{"compound": "SrBON (011̄2) surface", "space_group": "#167", "method": "DFT-r2SCAN", "VBM depth below vacuum [eV]": 2.71}
{"compound": "orthorhombic InS (101) surface", "method": "DFT-r2SCAN", "VBM depth below vacuum [eV]": 5.58}
{"compound": "YKGeS₄ (001) surface", "space_group": "#4", "method": "DFT-r2SCAN", "VBM depth below vacuum [eV]": 4.44}
{"compound": "BaGeTeO₆ (21̄1̄2) surface", "space_group": "#149", "method": "DFT-r2SCAN", "VBM depth below vacuum [eV]": 6.57}
{"compound": "VCaO₂ (101̄4) surface", "space_group": "#166", "method": "DFT-r2SCAN", "VBM depth below vacuum [eV]": 1.52}
{"compound": "GeCl (0001) surface", "space_group": "#166", "method": "r2SCAN+D4", "VBM depth below vacuum [eV]": 6.33}
{"compound": "Y₂GeO₅ (201̄) surface", "space_group": "#15", "method": "r2SCAN+rVV10", "VBM depth below vacuum [eV]": 6.63}
{"compound": "Ba₂Si₅N₈ (100) surface", "space_group": "#31", "method": "DFT-r2SCAN", "VBM depth below vacuum [eV]": 5.03}
{"compound": "orthorhombic TiGd₂O₅ (210) surface", "method": "DFT-r2SCAN", "VBM depth below vacuum [eV]": 6.41}
{"compound": "V₂Ba₂O₇ (010) surface", "space_group": "#2", "method": "DFT-r2SCAN", "VBM depth below vacuum [eV]": 6.79}
{"compound": "InSiTe₃ (0001) surface", "space_group": "#162", "method": "r2SCAN+rVV10", "VBM depth below vacuum [eV]": 5.43}
{"compound": "Al₂CaO₄ (100) surface", "space_group": "#227", "method": "DFT-r2SCAN", "VBM depth below vacuum [eV]": 5.42}
{"compound": "BeLa₂O₄ (210) surface", "space_group": "#62", "method": "DFT-r2SCAN", "VBM depth below vacuum [eV]": 5.03}
{"compound": "HfAgRbTe₃ (101̄) surface", "space_group": "#11", "method": "DFT-r2SCAN", "VBM depth below vacuum [eV]": 2.58}
{"compound": "GdSeF (001) surface", "space_group": "#129", "method": "DFT-r2SCAN", "VBM depth below vacuum [eV]": 6.52}
{"compound": "ErAsTe (101) surface", "space_group": "#62", "method": "r2SCAN+rVV10", "remark": "4f levels left out", "VBM depth below vacuum [eV]": 4.33}
{"compound": "10H-ZnS", "space_group": "P63mc", "system": "(11-20) surface", "method": "DFT-r2SCAN", "VBM depth below vacuum [eV]": 6.35, "experiment": "ZnS (phase not stated): ionisation energy = 7.5 eV (photothreshold)"}
{"compound": "Al₂BeS₄ (103) surface", "space_group": "#121", "method": "DFT-r2SCAN", "VBM depth below vacuum [eV]": 7.15}
{"compound": "CaNb₂O₂₁P₆ (110) surface", "space_group": "#12", "method": "DFT-r2SCAN", "VBM depth below vacuum [eV]": 7.83}
{"compound": "SnTeS (100) surface", "space_group": "#14", "method": "r2SCAN+rVV10", "VBM depth below vacuum [eV]": 5.66}
{"compound": "KN5", "space_group": "Pnma", "system": "(010) surface", "method": "DFT-r2SCAN", "VBM depth below vacuum [eV]": 5.00}
{"compound": "Ca3Bi2Te6", "space_group": "R-3m", "system": "(0001) surface", "method": "DFT-r2SCAN", "VBM depth below vacuum [eV]": 5.81}
{"compound": "Ga₂GeTe (110) surface", "space_group": "#122", "method": "r2SCAN+rVV10", "VBM depth below vacuum [eV]": 4.81}
{"compound": "AlScCO (011̄2) surface", "space_group": "#166", "method": "DFT-r2SCAN", "VBM depth below vacuum [eV]": 3.59}